* freestanding (001)-oriented monoclinic HfO2 (P21/c) thin film with a thickness of 6 cation layers, HCl adsorbed on both faces, 1 per 26 Å² on each: one-shot HSE06 on r²SCAN+rVV10 orbitals and geometries (remark: not checked against measurements; sensitive to the arrangement of H; the k-mesh can miss a band edge) electron affinity (from the bulk band edge, mean of both faces) 2.88 eV
* free-standing (001) slab of polar orthorhombic (Pca21) ZrO2 with 6 cation layers, polar c axis, OH⁻ groups added to the positive face and H⁺ ions to the negative face, 1 of each per 27 Å² surface cell: r²SCAN+rVV10 (remark: not checked against measurements; sensitive to the arrangement of H; the k-mesh can miss a band edge) electron affinity (from the bulk band edge, polarization's positive face) 2.39 eV, electron affinity (from the bulk band edge, polarization's negative face) 2.42 eV